* BaAlNbO₅ (C2/c, No. 15), F atom occupying an O lattice site, crystallographic site 8f, atomic coordinates (0.2, 0.43, 0.9): r2SCAN with HSE06 band edges (remark: further charges may be stable) ZPL position for hole capture by a center of charge 0 3.76 eV, lattice relaxation energy for hole capture by the 0 charge state 1.02 eV, ⟨ħω⟩ (h⁺ capture, initial q = 0) 82 meV, lower bound on the Huang–Rhys factor S for hole capture in charge state 0 12.4, ΔEb (classical, nonradiative hole capture, q = 0) 1.82 eV, peak emission energy Eem for hole capture at charge 0 (if radiative) 2.73 eV
* LaPt2In (P63/mmc), (10-13) surface, ending in half a plane of In over LaPt2: r²SCAN scalar surface stress ½ Tr f (positive if tensile) 1.2 N/m
* (101) CaIrIn₂Ga₂ surface (Pmma, No. 51), half a layer of Ga termination above Ca: r²SCAN vacuum work function 3.82 eV
* (101̄) Cu₂InAlSeS₃ surface (P1, No. 1), S termination above Al, from the bulk band edges: HSE E_vac − E_VBM 6.27 eV
* (101̄1) Cs₂KVF₆ surface (R3̄m, No. 166), half a layer of K termination above Cs: r2SCAN+U scalar surface stress ½ Tr f (positive if tensile) 0.2 N/m
* (101) perovskite SrTaO₂N surface, half a layer of SrN termination above O, from the bulk band edges: r²SCAN conduction band minimum below the vacuum level 3.70 eV
* (101̄) alpha-SrGeO₃ surface, O termination above Sr: r²SCAN O surface-atom displacement along the outward normal, referenced to the slab center -0.11 Å
* (101) sarcopside-type Ni₃(PO₄)₂ surface (P2₁/c, No. 14), 2 O termination above P: r2SCAN+U position of filled surface states above the valence band edge 0.98 eV, depth of empty surface states below the conduction band minimum 0.68 eV, scalar surface stress ½ Tr f (positive if tensile) -0.2 N/m